The (0001) facet of manganese (Mn) (P63/mmc) (9.9 Å thick film) was studied in LDA, where its calculated E_g equals 0.00 eV. Measurements on bulk Mn (β, P4132) find a band gap of 0 eV (metallic, no gap).
The (101) facet of intermetallic CaCo2Sn2 (I4/mmm) (11.7 Å thick film) was studied in r2SCAN, where its calculated E_g equals 0.00 eV.
Within LDA, YAlCO (R-3m) is found to have a calculated E_g of 0.50 eV.
The (100) surface of MgCd2S3 (Cmc21) (6.1 Å film) was studied in HSE06, where its calculated E_g equals 3.43 eV.
The (11-20) surface of BeHgZn2S4 (R3m) (3.8 Å film) was studied in PBEsol, where its calculated E_g equals 2.46 eV.
the tungsten chromium boride WCrB (Immm) was studied in HSE06, where its calculated E_g equals 0.00 eV.
Within HSE06+D3, a sheet of Sn3PtS8 (R-3m) (2 layers) is found to have a calculated E_g of 2.27 eV.
The (101) facet of magnesium sulfide (MgS) (P42/mnm) (10.5 Å thick film) was studied in revTPSS, where its calculated E_g equals 3.43 eV.
A slab cut parallel to the (100) plane of BeCN2 (roughly 9 angstroms thick, using the ordered phase's crystallographic axes) was studied in GW (G₀W₀@r2SCAN), where its calculated E_g equals 6.85 eV.
Within r2SCAN, a slab cut parallel to the (11-20) plane of intermetallic FrZnBi (≈9 Å thick, Bi → Sb substitution at the outermost Bi sites) is found to have a calculated E_g of 1.07 eV.
Mg3HgTe4 (P-43m) was studied in LDA (VWN), where its calculated E_g equals 1.03 eV.
The (110) facet of intermetallic WCu4Al3 (P4/mmm) (7.8 Å thick film) was studied in HSEsol, where its calculated E_g equals 0.00 eV.